{"formula": "AgGaTe2", "sg": "R3m, rhombohedral", "xc": "r2SCAN meta-GGA", "electronic density of states near the Fermi level (within about 0.4 eV) [states/eV per atom]": 0.227, "total energy with respect to the P-4m2-ordered phase [meV atom⁻¹]": 70.72}